Simulation summary

monoclinic hafnia (P2$_1$/c), Ru substituting for Hf, net spin 3 μB at charge +1 and 2 μB at charge 0 | r²SCAN (remark: the host also self-traps holes; such energies were too low in their lab check) | vertical emission energy for radiative hole capture at charge state 0: 0.67 eV | vertical photoionisation energy for hole release from charge state +1: 2.10 eV